Simulation summary

compound, case, method, remark, thermodynamic threshold energy at 0 K [eV]
formation of the NH₂⁺ fragment ion via e⁻ + P(NH₂) → P + NH₂⁺ + 2e⁻ in the gas phase, -, B2GP-PLYP-D3(BJ)//ωB97X-D3(BJ), not checked against measurements; a ground state's spin is unsure, 14.16
gas-phase dissociative ionization e⁻ + P(NMe2) → P + NMe2⁺ + 2 e⁻, -, PBE0-D3(BJ)//ωB97X-D3(BJ), "not checked against measurements; a ground state's spin is unsure; the ion is taken intact, though it has a lower isomer", 11.49
gas-phase dissociative electron attachment e⁻ + IrCp(C2Me2) → Ir(C2Me2) + Cp⁻, C2Me2: 2-butyne, B2GP-PLYP-D3(BJ)//ωB97X-D3(BJ), not checked against measurements, 3.23
Cl⁻ production by DEA to gas-phase MoF₂Cl with MoF₂ as the neutral fragment, -, PBE0-D3(BJ)//ωB97X-D3(BJ), not checked against measurements, 0.63